Computed values

FeGa₂Al₆ (P6̄2m) by mBEEF → N(E) within ~0.2 eV of EF 0.281 states/eV per atom, spin polarization around the Fermi energy 6.03 %, largest atomic spin magnetic moment 0.786 Bohr magnetons
PtNi₇ (P6̄m2), under uniaxial strain of +1.5% in the [112̄0] direction, other dimensions fixed by PBEsol → N(E) within ~0.2 eV of EF 1.930 states/eV per atom, spin polarization around the Fermi energy -80.03 %, largest atomic spin magnetic moment 0.722 Bohr magnetons, E_strain 2.924 meV per atom, uniaxial tensile stress (negative in compression) 5.172 GPa
C₄H₁₂Br₆O₄Ta₂ (P1̄), ε_biax = -4.5% in the (001) plane, all other strains zero by r²SCAN+D3(BJ) → direction-averaged hole mass mh (harmonic mean) 2.785 m₀, E_strain 6.818 meV per atom, half-trace of the in-plane stress tensor (compression negative) -1.976 GPa
arsenious sulfide (P1̄), uniaxial strain ε = +0.5% along [010] by sX-LDA → computed minimum direct band gap 2.635 eV; vs experiment: unstrained As2S3 (phase not stated): smallest direct gap = 2.8 eV (single crystal, absorption)
CaCrRh₂ (P4/mmm), P = 6 GPa by SevenNet-l3i5 (machine-learned potential) → atomic volume 15.8 Å³ per atom
SrPbZr₃O₈ (Cm) by r²SCAN → formation enthalpy -3.23 eV per atom
CrPt₄CoP (P4/mmm) by PET-OMat-S (machine-learned potential) → second-order elastic constant C44 62.89 GPa, VRH Poisson's ratio 0.320, longitudinal sound speed in the polycrystalline material 4.390 km/s, polycrystalline transverse sound velocity 2.261 km/s, Debye temperature derived from elastic moduli 308.0 K
NbMn₂Ga (Fm3̄m), opposite spins on successive (001) layers by PBEsol → atomic volume 12.8 Å³ per atom